[r²SCAN] Ba3Nb2O2(PO4)4 (P-1, no. 2): energy spacing of the two uppermost valence bands = 0.13 eV
[r²SCAN] FeNi2 (I4/mmm, no. 139): Fe magnetic moment = 2.97 μB, Ni magnetic moment = 0.75 μB
[r²SCAN] CaZn4Ge3 (P4/mmm, no. 123): imaginary part of the dielectric constant due to interband transitions at 3 eV = 27, imaginary part of the dielectric constant due to interband transitions at 5 eV = 6.4
[r²SCAN] TiTaPdPt (P4mm): Ti 3d orbital occupancy per atom = 2.8, mean energy of the filled titanium 3d states measured from the Fermi level = -2.01 eV, Ta 5d orbital occupancy per atom = 3.9, mean energy of the filled tantalum 5d states measured from the Fermi level = -2.31 eV, Pd 4d orbital occupancy per atom = 9.2, mean energy of the filled palladium 4d states measured from the Fermi level = -3.74 eV
[r²SCAN] Cs3Ag2InF9 (P-3m1, no. 164): product of resistivity and electron mean free path along the least favourable axis = 238 ×10⁻¹⁶ Ω m², degree of spin polarization of the current = -100 %
[r²SCAN] ScCo2Sn (P63/mmc, no. 194): average Sc Bader charge = 1.47 e, average Co Bader charge = -0.61 e, average Sn Bader charge = -0.25 e
[r²SCAN+U+rVV10] CsRbCoCl4 (P21/m): average on-site plus induced spin moment μs per Co = 3 μB
[r²SCAN] LiCuNp2O2Te2 (P-4m2, no. 115): Np–O nearest-neighbor distance = 2.37 Å, Cu–Te nearest-neighbor distance = 2.66 Å, Li–Te nearest-neighbor distance = 2.66 Å
[r²SCAN+rVV10 shifted to the HSE06 gap] C11H20Cl3GaN2 (P-1): lowest photon energy with direct absorption coefficient α_dir ≥ 1 μm⁻¹ = 5.28 eV, theoretical absorption onset relative to the band gap = 0.07 eV, lowest photon energy with direct absorption coefficient α_dir ≥ 10 μm⁻¹ = 5.30 eV, direct optical absorption coefficient α at λ = 589 nm = 0.00 per μm, maximum theoretical PV efficiency for a 0.5-micrometer-thick absorber (direct absorption only) = 0.0 %
[r²SCAN] Hf2Ir3In2 (R-3m, no. 166): plasma energy = 3.63 eV, root mean square (RMS) electron velocity on the Fermi surface = 6.02 ×10⁵ m/s, ρ·λ = 23.9 ×10⁻¹⁶ Ω m², ħω_p,min = 3.50 eV, highest plasma frequency ωp in any direction = 3.87 eV, resistivity scaling figure of merit ρλ for the best axis = 21.1 ×10⁻¹⁶ Ω m²
[r²SCAN] Ba3AlSn2O9 (P-3m1, no. 164): plasma energy = 1.29 eV, root mean square (RMS) electron velocity on the Fermi surface = 1.52 ×10⁵ m/s, ρ·λ = 49.3 ×10⁻¹⁶ Ω m², ħω_p,min = 1.15 eV, highest plasma frequency ωp in any direction = 1.35 eV, resistivity scaling figure of merit ρλ for the best axis = 44.9 ×10⁻¹⁶ Ω m²
[r²SCAN with spin–orbit coupling] La2TeS2 (P-3m1): valence-band spin-splitting energy = 0.00 meV, valence-band spin-splitting coefficient α = 0.00 eV Å, spin-orbit-induced spin splitting in the conduction band = 0.00 meV, conduction band spin splitting parameter αc = 0.00 eV Å